Simulation summary

* non-crystalline Al2O3 with F, in reconstructed form, one impact of a neutral 25 eV H atom, normal incidence, aimed 0.1 Å from the highest Al atom, on a line passing 0.84 Å from an F 1.3 Å above the top and 0.10 Å from an Al at the top, slab at 0 K, depths below the host's highest atom, negative above it: r2SCAN molecular dynamics (remark: one trajectory, not a mean; a learned potential made the glass) substrate kinetic energy Ek at 56 fs 1.10 eV
* amorphous HfO2 surface with 6.7 OH per square nanometre, one impact of a neutral 25 eV Ar atom, target at 0 K, bombarded at normal incidence, line of incidence 1.81 Å from H (0.8 Å below the surface) and 1.95 Å from O (1.2 Å below), depth zero at the highest host atom, negative on the vacuum side: r2SCAN molecular dynamics (remark: the total energy wasn't well conserved; one trajectory, not a mean; a learned potential made the glass) substrate kinetic energy Ek at 1.2 fs 0.00 eV, substrate kinetic energy Ek at 7.1 fs 0.00 eV, substrate kinetic energy Ek at 13 fs 0.02 eV, substrate kinetic energy Ek at 19 fs 0.20 eV, substrate kinetic energy Ek at 25.1 fs 0.60 eV, substrate kinetic energy Ek at 31.2 fs 0.45 eV